First-principles data

1. amorphous In-Ga-Zn oxide (In:Ga:Zn = 3:2:1), O atom (bonded to 1 In and 2 Ga; 3.00 Å from the defect) at an O vacancy holding one H (charge +1; as H on metal; the missing O was bonded to 1 In, 1 Ga and 1 Zn; nearest metals Ga at 1.8 Å, In at 2.1 Å, Zn at 2.3 Å, Ga at 3.1 Å and In at 3.7 Å): LAK on r2SCAN geometries (remark: such values missed their lab check; a learned potential made the glass) quadrupole coupling C_Q of ¹⁷O 5.10 MHz